| compound | space group | case | method | remark | result |
|---|---|---|---|---|---|
| Te3As4 | R-3m | - | r²SCAN+SOC | doubtful | average DOS within approximately ±0.4 eV of the Fermi level 0.196 states/eV per atom |
| HfZrS3Te | P-3m1 | - | MS0 | - | average DOS within approximately ±0.4 eV of the Fermi level 0.265 states/eV per atom |
| Hf4ZnInC2 | P-6m2 | Cd substituting for In, 1 in 4 | DFT-r2SCAN | - | substitution energy 0.76 eV |
| strontium manganese tungsten oxide (Sr₂MnWO₆) | P2₁/c | neutral missing Sr atom, 40-atom host supercell | r²SCAN+rVV10 | not the ground state | total spin magnetic moment of the cell 18 Bohr magnetons; largest local magnetic moment (spin contribution) 4.093 Bohr magnetons |